DFT results

According to r²SCAN, Cr on Si's site in TiSi2 (space group Fddd) has a q_Bader(Cr) of 0.28 e, a local magnetic moment on Cr of 2.67 μ_B, a relaxation volume of 3.8 Å3, a closest Cr-Si contact of 2.54 Å and a closest Cr-Ti contact of 2.60 Å.
According to r²SCAN, interstitial Cr in TaN (space group P-6m2) has a q_Bader(Cr) of 0.08 e, a local magnetic moment on Cr of 0 μ_B, a relaxation volume of 16.6 Å3 and a closest Cr-N contact of 1.72 Å.
At the r²SCAN+rVV10 level, a single Cr atom on a free-standing 1H-MoS2 sheet one layer thick, with one S vacancy on its upper face, stretched 2% biaxially (landing site when arriving from above) shows a net atomic charge of Cr from Bader analysis of 0.72 e, a μ_Cr (Hirshfeld) of 4.13 μ_B, a total spin magnetic moment of 4 μ_B and a shortest chromium–molybdenum distance of 2.71 Å.
According to r²SCAN, Cr interstitial in hydrogenated amorphous silicon nitride (a-SiN:H, 20 at.% H) (charge state 0, averaged over cells) (remark: the glass is a bond-switching model) has a QTAIM charge of Cr at the transition state of migration of 1.05 e, a total magnetic moment at the transition state of migration of 4 μ_B, a first-neighbor distance of Cr at the saddle point for migration of 1.75 Å and a strain energy of the glass at the transition state of migration of 4.55 eV.